formula & space group & case & method & remark & result \\
\hline
Al₃Os₂ (001) surface & I4/mmm & Al-terminated, with Os beneath & r²SCAN & - & γ_surf 1.53 J/m2 \\
Rb2KScF6 & I4/m & (001) surface, ending in half a plane of Rb over F & r²SCAN & - & γ_surf 0.38 J/m2 \\
hexagonal La2O3 & P-3m1 & interstitial N, in the growth that favours it most & r2SCAN with HSE06 band edges & further charges may be stable & defect formation energy E^f for a mid-gap Fermi level 4.35 eV \\
CdP₄ & P2₁/c & point defect Ge_P, 4e site at (0.4, 0.6, 0.1), most favorable growth conditions for the defect & r2SCAN with HSE06 band edges & - & formation energy E_f of the defect with charge 0 for a Fermi level at the top of the valence band 0.65 eV; formation energy E_f of the defect with charge -1 for a Fermi level at the top of the valence band 0.66 eV \\
GeS0.25Se0.75 & Pnma & random alloy & r2SCAN+rVV10 & - & energy of mixing 3.4 meV atom⁻¹; symmetric Margules parameter W 0.036 eV per shared site; mass density 5.03 g/cm³; excess volume over the linear Vegard interpolation between end members 0.4 % \\
Co₆LaSi₄ (0001) surface & P6̄m2 & Co₃Si₃-terminated, with LaCo₃Si beneath and, on the other side, LaCo₃Si-terminated, with Co₃Si₃ beneath & r²SCAN & - & mean surface energy γ 2.03 J/m2; mean direction-averaged surface stress (tensile positive) 1.7 N/m \\
Sb2Se3 & C2/m & Sb on Se's site, site 4i at 0.47 0 0.71, in the growth that favours it most & r2SCAN+rVV10 with HSE06 band edges & - & formation energy E_f of the defect with charge 0 for a Fermi level at the top of the valence band 0.93 eV; formation energy E_f of the defect with charge -1 for a Fermi level at the top of the valence band 0.93 eV \\
HgCdTe2 & Cm & (10-1) surface, ending in HgCdTe2 over HgCdTe2, from the bulk band edges & r2SCAN+rVV10 & - & ionization potential (IP) 5.26 eV \\